DFT results

When neutral Te_Se (site 1 of 3) in ordered PtS0.8Se0.6Te0.6 (P3m1, No. 156) (45-atom simulation cell, with respect to the elemental phases) is calculated with HSE06+D3(BJ) (remark: doubtful: it includes the strain energy of another functional's geometry), the energy of formation is 0.00 eV. When a neutral Te-on-Cr antisite in CsCrTe2 (R3m) (28-atom cell) is calculated with r2SCAN meta-GGA, the net magnetic moment of the simulation cell (spin only) is 19 μB and the maximum spin magnetic moment on a single atom is 3.433 μB.